Computed values

* Ta3N5 in Cmcm, Co on Ta's site, on the 4c site with 6 N neighbours at a mean 2.08 Å: r2SCAN (remark: this charge state isn't settled) Bader charge of the Co atom (defect charge -2) 1.36 e
* CoF2(110) surface, top Co atom (originally bonded to 5 F) carrying 1 CH3 (the surface has 1 F fewer), lateral cell area of 1.25 nm²: r2SCAN+rVV10 Bader charge of the Co atom 1.40 e, total Bader charge of the ligands -0.46 e, outward displacement of the Co atom 0.02 Å, length of the Co atom's shortest bond to the surface 1.98 Å, number of the Co atom's remaining bonds to the surface 4